A neutral missing Pt atom (12-fold site) in Pt₅SnP [P4/mmm, tetragonal] (28 atoms per supercell, pure elements as reference) was studied in DFT (PBEsol), where its formation energy E_f equals 0.22 eV.
Within DFT (PBEsol), Fe₁₀GaSn₅ [Immm, orthorhombic] is found to have a magnetization M of 1.26 Bohr magnetons per atom.
Within MACE-MPA-0 (machine-learned potential), WCoPt₂ [I4/mmm, tetragonal] is found to have a volume of 14.4 Å3/atom.
A (110) surface slab of Hf₂Au₃ (~7 Å thick) was studied in HSE06 hybrid DFT, where its computed band gap equals 0.00 eV.
Within BEEF-vdW, a Sn-on-Al substitution in Mg₂AlBiO₆ [R3, rhombohedral] (sublattice concentration 1/4) is found to have a computed largest eigenvalue gap in the neighborhood of the Fermi level of 2.256 eV and a computed occupied-unoccupied gap of 0.000 eV.
Within HSE06 hybrid DFT, the GeSiC (110) surface [I4₁md, tetragonal] (7.1-Å-thick slab) (remark: doubtful: it includes the strain energy of another functional's geometry) is found to have a surface energy per unit area of 1.26 J/m^2.
the Mg₄PdZn₂ (0001) surface [R3̄m, rhombohedral] (21.6-Å-thick slab) was studied in HSE06 hybrid DFT, where its computed band gap equals 0.00 eV.
An In-on-Fe substitution in FePt₂Ni [P4/mmm, tetragonal] (sublattice concentration 1/8) was studied in DFT (PBEsol), where its density of states within about 0.4 eV of the Fermi energy equals 0.890 states/eV per atom, its spin polarization around the Fermi energy equals -49.01 %, its total spin moment ms of the cell equals 33.61 Bohr magnetons and its max. atomic spin moment ms equals 3.191 Bohr magnetons.
Al₂SSe₂ [I4₁md, tetragonal] was studied in r2SCAN meta-GGA, where its a-axis lattice constant equals 6.983 angstrom and its c-axis length equals 11.22 angstrom.
Within r2SCAN meta-GGA, In₅AlP₄Sb₂ [Pm, monoclinic] is found to have a volume of 27.8 Å3/atom.
Within HSE06 hybrid DFT, NbNiCuAl [I-4m2] is found to have a volume of 13.5 Å3/atom.
Within HISS, the (110) surface of Fe2CoPt3 [P2/m] (9.2 Å film) is found to have a computed band gap of 0.00 eV.
A neutral missing W atom (site 1 of 3) in W₄Mo₂C₃ [Cm, monoclinic] (periodic cell with 27 atoms) was studied in MS-PBEl, where its density of states within about 0.4 eV of the Fermi energy equals 0.491 states/eV per atom.
Neutral antisite Al on the Mn sublattice in LaMn₂Al₂C [P4/mmm, tetragonal] (24 atoms per supercell, pure elements as reference) was studied in SCAN+rVV10 (remark: doubtful: it includes the strain energy of another functional's geometry), where its formation energy E_f equals 0.70 eV.
the La₂NiSb (010) surface [Pnma, orthorhombic] (11.2-Å-thick slab) was studied in HSE12s, where its vacuum work function equals 3.12 eV.
Within DFT (PBEsol), Cu₃AsSe₄ [P4̄3m, cubic] is found to have a ν (Hill average) of 0.370.